Crystal & Space group & Functional & Result \\
\hline
cubic thulium titanate & Fd-3m, #227 & r²SCAN & mean phonon frequency (Tm) 104 cm-1; mean phonon frequency (Ti) 281 cm-1; mean phonon frequency (O) 427 cm-1 \\
TcC3O3Cl & I-43m & r2SCAN+rVV10 & mean phonon frequency (Tc) 236 cm-1; mean phonon frequency (C) 790 cm-1; mean phonon frequency (O) 468 cm-1; mean phonon frequency (Cl) 210 cm-1 \\
trigonal Al1 Se3 Si1 & P-31m, #162 & r2SCAN+rVV10 & mean phonon frequency (Al) 243 cm-1; mean phonon frequency (Si) 381 cm-1; mean phonon frequency (Se) 151 cm-1 \\
DyAgTe2 & P-421m & r2SCAN+rVV10 & mean phonon frequency (Ag) 68 cm-1; mean phonon frequency (Dy) 93 cm-1; mean phonon frequency (Te) 106 cm-1 \\
orthorhombic SrHo2S4 (strontium holmium sulfide) & Pnma, #62 & r²SCAN & mean phonon frequency (Sr) 108 cm-1; mean phonon frequency (Ho) 108 cm-1; mean phonon frequency (S) 228 cm-1 \\
monoclinic CoSnS (cobalt tin sulfide) & P21/c, #14 & r²SCAN & mean phonon frequency (Co) 239 cm-1; mean phonon frequency (Sn) 133 cm-1; mean phonon frequency (S) 308 cm-1 \\
rhombohedral La6BiO12 (lanthanum bismuth oxide) & R-3, #148 & r²SCAN & mean phonon frequency 252 cm-1; Debye temperature of the mean phonon frequency 483 K; widest phonon gap 36 cm-1; zero point energy 46.8 meV/atom; isochoric specific heat at 298 K 0.333 J/(g K) \\
monoclinic Cu1 La2 O12 Se4 & P21/c, #14 & r²SCAN & mean phonon frequency (La) 127 cm-1; mean phonon frequency (Cu) 214 cm-1; mean phonon frequency (Se) 254 cm-1; mean phonon frequency (O) 421 cm-1 \\
monoclinic AgPtO2 (silver platinum oxide) & P2/m, #10 & r²SCAN & mean phonon frequency (Ag) 94 cm-1; mean phonon frequency (Pt) 176 cm-1; mean phonon frequency (O) 501 cm-1 \\
monoclinic ordered CuSiAs1.5P0.5 & C2, #5 & r²SCAN & mean phonon frequency (Cu) 158 cm-1; mean phonon frequency (Si) 315 cm-1; mean phonon frequency (As) 170 cm-1; mean phonon frequency (P) 294 cm-1 \\
Sc2SiO5 & I41/amd & r²SCAN & mean phonon frequency (Sc) 277 cm-1; mean phonon frequency (Si) 582 cm-1; mean phonon frequency (O) 466 cm-1 \\
half-Heusler ScPdBi & - & r²SCAN & mean phonon frequency 138 cm-1; Debye temperature of the mean phonon frequency 265 K; widest phonon gap 27 cm-1; zero point energy 25.7 meV/atom; isochoric specific heat at 298 K 0.199 J/(g K) \\
Ga2S3 & Cm & r2SCAN+rVV10 & mean phonon frequency (Ga) 182 cm-1; mean phonon frequency (S) 264 cm-1 \\
tetragonal Mg2FeF6 (magnesium iron fluoride) & P42/mnm, #136 & r2SCAN+U & mean phonon frequency (Mg) 344 cm-1; mean phonon frequency (Fe) 221 cm-1; mean phonon frequency (F) 302 cm-1 \\
monoclinic TiVO4 (titanium vanadium oxide) & Cm, #8 & r2SCAN+U & mean phonon frequency (Ti) 307 cm-1; mean phonon frequency (V) 320 cm-1; mean phonon frequency (O) 444 cm-1 \\
monoclinic MnGa2MoO6 (manganese gallium molybdenum oxide) & C2/c, #15 & r2SCAN+U & mean phonon frequency (Mn) 189 cm-1; mean phonon frequency (Ga) 249 cm-1; mean phonon frequency (Mo) 242 cm-1; mean phonon frequency (O) 453 cm-1 \\